First-principles data

Mn3Fe3GaSiB [P-6]
functional: DFT (r2SCAN)
formation energy: -0.25 eV per atom